First-principles data

When the reaction O-H* + Hf(OtBu)4 → O-Hf(OtBu)3* + tBuOH (Hf(OtBu)4 = tetrakis(tert-butoxo)hafnium) at a full inhibitor layer of trimethoxy(propyl)silane (bound by Si(nPr)(OMe)3 + H* → SiC5H13O2* + CH4O; 2.8 per nm²), less one molecule per cell, on OH-terminated amorphous SiO2 (4.1 OH nm⁻²) (A = 1.45 nm², P = 10 Pa) is calculated with transition-state theory on optB88-vdW//r²SCAN+rVV10 (remark: not checked against measurements; crowded by its periodic images; one patch of a glass that a learned potential made; the slab has a lower form; with estimated vibrations), the Arrhenius activation energy of the reaction from the adsorbed state (250 °C) is 1.58 eV and the log10 of the rate constant of the reaction from the adsorbed state in s⁻¹ (250 °C) is -7.1.